Calculated properties

| Crystal | System | Method | Remark | Result |
|---|---|---|---|---|
| Ir(cod)Cp adsorbed on Ir(211) | cod: 1,5-cyclooctadiene | optB88-vdW//rev-vdW-DF2 | the same calculation in rev-vdW-DF2 missed its lab check on binding energies; an adsorbate's ring lies on the surface, and has nearly left its metal | ΔG_ads (harmonic approximation, 200 °C, 10 Pa) -2.47 eV; ΔG_ads (harmonic approximation, 300 °C, 10 Pa) -2.16 eV; ΔG_ads (harmonic approximation, 400 °C, 10 Pa) -1.85 eV |
| surface-bound Al(C2H5)2Cl on aluminum-terminated θ-CuAl2(001) | - | rev-vdW-DF2 | this method missed its lab check on binding energies | ΔG_ads (harmonic approximation, 200 °C, 10 Pa) -0.19 eV; ΔG_ads (harmonic approximation, 300 °C, 10 Pa) 0.07 eV; ΔG_ads (harmonic approximation, 400 °C, 10 Pa) 0.33 eV |
| SiF2I2* on tetragonal MoSi2(110) (Mo/Si termination) | - | r2SCAN+rVV10//rev-vdW-DF2 | the same calculation in rev-vdW-DF2 missed its lab check on binding energies | ΔG_ads (harmonic approximation, 200 °C, 10 Pa) -0.78 eV; ΔG_ads (harmonic approximation, 300 °C, 10 Pa) -0.52 eV; ΔG_ads (harmonic approximation, 400 °C, 10 Pa) -0.26 eV |
| AlH2(iPr-amd) adsorbed on Al-terminated NiAl(100) | iPr-amd: N,N'-diisopropylacetamidinate | optB88-vdW//rev-vdW-DF2 | the same calculation in rev-vdW-DF2 missed its lab check on binding energies; some starts fell apart, so it may be short-lived | ΔG_ads (harmonic approximation, 200 °C, 10 Pa) -1.53 eV; ΔG_ads (harmonic approximation, 300 °C, 10 Pa) -1.18 eV; ΔG_ads (harmonic approximation, 400 °C, 10 Pa) -0.84 eV |
| SiI4 adsorbed on CoSi2(110) exposing both Co and Si atoms | - | r2SCAN+rVV10//rev-vdW-DF2 | the same calculation in rev-vdW-DF2 missed its lab check on binding energies | ΔG_ads (harmonic approximation, 200 °C, 10 Pa) -0.01 eV; ΔG_ads (harmonic approximation, 300 °C, 10 Pa) 0.24 eV; ΔG_ads (harmonic approximation, 400 °C, 10 Pa) 0.50 eV |
| HfCpCl3 adsorbed on Hf/N-terminated HfN(100) | - | optB88-vdW//rev-vdW-DF2 | the same calculation in rev-vdW-DF2 missed its lab check on binding energies | ΔG_ads (harmonic approximation, 200 °C, 10 Pa) -2.15 eV; ΔG_ads (harmonic approximation, 300 °C, 10 Pa) -1.84 eV; ΔG_ads (harmonic approximation, 400 °C, 10 Pa) -1.54 eV |
| cyclo[C(CH2)CHCHCHCH] on Al-terminated D0₂₃-type ZrAl3(110) | - | rev-vdW-DF2 | this method missed its lab check on binding energies | ΔG_ads (harmonic approximation, 200 °C, 10 Pa) -0.70 eV; ΔG_ads (harmonic approximation, 300 °C, 10 Pa) -0.44 eV; ΔG_ads (harmonic approximation, 400 °C, 10 Pa) -0.18 eV |
| Rh(acac)(CO)2 adsorbed on Rh(100) | acac: acetylacetonate | RPBE//rev-vdW-DF2 | the same calculation in rev-vdW-DF2 missed its lab check on binding energies | ΔG_ads (harmonic approximation, 200 °C, 10 Pa) 0.19 eV; ΔG_ads (harmonic approximation, 300 °C, 10 Pa) 0.52 eV; ΔG_ads (harmonic approximation, 400 °C, 10 Pa) 0.84 eV |
| Al(N(CH3)2)Cl2 adsorbed on Al-terminated Ni2Al3(10-11) | - | rev-vdW-DF2 | this method missed its lab check on binding energies | ΔG_ads (harmonic approximation, 200 °C, 10 Pa) -1.46 eV; ΔG_ads (harmonic approximation, 300 °C, 10 Pa) -1.17 eV; ΔG_ads (harmonic approximation, 400 °C, 10 Pa) -0.89 eV |
| RuO4 adsorbed on RuAl(110) exposing both Al and Ru atoms | - | RPBE//rev-vdW-DF2 | the same calculation in rev-vdW-DF2 missed its lab check on binding energies | ΔG_ads (harmonic approximation, 200 °C, 10 Pa) -2.79 eV; ΔG_ads (harmonic approximation, 300 °C, 10 Pa) -2.51 eV; ΔG_ads (harmonic approximation, 400 °C, 10 Pa) -2.24 eV |
| SiHBr3/ZrSi2(021) (c < a < b setting, Si-terminated) | - | optB88-vdW//rev-vdW-DF2 | the same calculation in rev-vdW-DF2 missed its lab check on binding energies | ΔG_ads (harmonic approximation, 200 °C, 10 Pa) 0.68 eV; ΔG_ads (harmonic approximation, 300 °C, 10 Pa) 0.93 eV; ΔG_ads (harmonic approximation, 400 °C, 10 Pa) 1.18 eV |
| cyclo[CH2CH2CH2CH2CH2CH2] adsorbed on Si/Ti-terminated C54-TiSi2(131) (axes a < b < c) | - | rev-vdW-DF2 | this method missed its lab check on binding energies | ΔG_ads (harmonic approximation, 200 °C, 10 Pa) 0.35 eV; ΔG_ads (harmonic approximation, 300 °C, 10 Pa) 0.59 eV; ΔG_ads (harmonic approximation, 400 °C, 10 Pa) 0.82 eV |
| SiI3OCH(CH3)2 adsorbed on Ti5Si3(0001) exposing both Si and Ti atoms | - | optB88-vdW//rev-vdW-DF2 | the same calculation in rev-vdW-DF2 missed its lab check on binding energies; the program warned about an electronic state; an adsorbate has partly split | ΔG_ads (harmonic approximation, 200 °C, 10 Pa) -1.89 eV; ΔG_ads (harmonic approximation, 300 °C, 10 Pa) -1.58 eV; ΔG_ads (harmonic approximation, 400 °C, 10 Pa) -1.29 eV |
| HN(CH3)2/Pt(111) | - | r2SCAN+rVV10//rev-vdW-DF2 | the same calculation in rev-vdW-DF2 missed its lab check on binding energies | ΔG_ads (harmonic approximation, 200 °C, 10 Pa) -0.43 eV; ΔG_ads (harmonic approximation, 300 °C, 10 Pa) -0.18 eV; ΔG_ads (harmonic approximation, 400 °C, 10 Pa) 0.08 eV |
| Al(N,N'-dimethylacetamidinate)I2 fragment on Al/Ir-terminated IrAl(110) | Me-amd: N,N'-dimethylacetamidinate | optB88-vdW//rev-vdW-DF2 | the same calculation in rev-vdW-DF2 missed its lab check on binding energies; an adsorbate has partly split; some starts fell apart, so it may be short-lived | ΔG_ads (harmonic approximation, 400 °C, 10 Pa) -0.20 eV |
| Al(C2H5)2Cl adsorbed on Al3Sc(111) exposing both Al and Sc atoms | - | rev-vdW-DF2 | this method missed its lab check on binding energies | ΔG_ads (harmonic approximation, 300 °C, 10 Pa) -0.11 eV; ΔG_ads (harmonic approximation, 400 °C, 10 Pa) 0.16 eV |
| AlH2(iPr-amd) adsorbed on Co(0001) | iPr-amd: N,N'-diisopropylacetamidinate | rev-vdW-DF2 | this method missed its lab check on binding energies | ΔG_ads (harmonic approximation, 300 °C, 10 Pa) -0.32 eV; ΔG_ads (harmonic approximation, 400 °C, 10 Pa) -0.01 eV |
| SiI3OC(CH3)(CHC(CH3)(O)) adsorbed on Ni/Si-terminated NiSi(010) (axes b < a < c) | - | optB88-vdW//rev-vdW-DF2 | the same calculation in rev-vdW-DF2 missed its lab check on binding energies; a lower, chelated state may have been missed | ΔG_ads (harmonic approximation, 200 °C, 10 Pa) -1.24 eV; ΔG_ads (harmonic approximation, 300 °C, 10 Pa) -0.89 eV; ΔG_ads (harmonic approximation, 400 °C, 10 Pa) -0.55 eV |
| Al(Me-amd)(CH3)2 adsorbed on Al/Cu-terminated η2-CuAl(001) (axes b < c < a) | Me-amd: N,N'-dimethylacetamidinate | optB88-vdW//rev-vdW-DF2 | the same calculation in rev-vdW-DF2 missed its lab check on binding energies | ΔG_ads (harmonic approximation, 200 °C, 10 Pa) -0.43 eV; ΔG_ads (harmonic approximation, 300 °C, 10 Pa) -0.08 eV; ΔG_ads (harmonic approximation, 400 °C, 10 Pa) 0.27 eV |